TaV5Pt2 (#115) | r²SCAN | theoretical Eg (with SOC): 0.00 eV
PbMn5Br12 (#12) | HSE | theoretical Eg (with SOC): 3.84 eV
TaNi5 (#216) | r²SCAN | theoretical Eg (with SOC): 0.00 eV
La8Bi5Sb (#82) | r2SCAN+rVV10 | theoretical Eg (with SOC): 0.00 eV
PtAg5 (#65) | r²SCAN | theoretical Eg (with SOC): 0.00 eV
TaNiCu2 (#59) | r²SCAN | theoretical Eg (with SOC): 0.00 eV
Mg3NbPt4 (#123) | r²SCAN | theoretical Eg (with SOC): 0.00 eV
SrGaBi2 (#123) | r2SCAN+rVV10 | theoretical Eg (with SOC): 0.00 eV
Ag4Te2S (#12) | HSE | theoretical Eg (with SOC): 0.00 eV
Ni2Pt3Ga3 (#193) | r²SCAN | theoretical Eg (with SOC): 0.00 eV
Ni2Pt3Cu3 (#71) | r²SCAN | theoretical Eg (with SOC): 0.00 eV
Ca2PdAuAs2 (#187) | r²SCAN | theoretical Eg (with SOC): 0.00 eV
Ta4Mn2Si5 (Ibam) | r²SCAN | theoretical Eg (with SOC): 0.00 eV
Bi3MgZn2O8 (#2) | r²SCAN | theoretical Eg (with SOC): 0.00 eV
HgSn2Bi2 (#127) | HSE | theoretical Eg (with SOC): 0.00 eV
LaRhPdSbAs (P4/nmm) | r²SCAN | theoretical Eg (with SOC): 0.00 eV
La6Ge2Te3Se (#12) | HSE | theoretical Eg (with SOC): 0.00 eV
BaPt2As2 (I4/mmm) | HSE | theoretical Eg (with SOC): 0.00 eV
ordered TaTe1.5S0.5 (#2) | HSE | theoretical Eg (with SOC): 0.00 eV
ScMgSn (#194) | r²SCAN | theoretical Eg (with SOC): 0.00 eV
HgOsO4 (#15) | HSE | theoretical Eg (with SOC): 0.00 eV
In2TaF8 (P-1) | r2SCAN+rVV10 | theoretical Eg (with SOC): 0.00 eV
La3W2N6 (#139) | r²SCAN | theoretical Eg (with SOC): 0.00 eV
SrBi4Fe5O15 (#1) | HSE | theoretical Eg (with SOC): 1.05 eV
La3PtAu3 (#12) | r²SCAN | theoretical Eg (with SOC): 0.00 eV
Au9InBi2 (P-1) | HSE | theoretical Eg (with SOC): 0.00 eV
Ni2Pt5B4 (#12) | r²SCAN | theoretical Eg (with SOC): 0.00 eV
Ag4TeSe (C2/c) | HSE | theoretical Eg (with SOC): 0.07 eV
YRu2IrC (#123) | r²SCAN | theoretical Eg (with SOC): 0.00 eV
LaYTe2 (#160) | HSE | theoretical Eg (with SOC): 0.00 eV
TaNTe (R-3m) | HSE | theoretical Eg (with SOC): 0.00 eV
Sr2SnBi2 (#71) | HSE | theoretical Eg (with SOC): 0.00 eV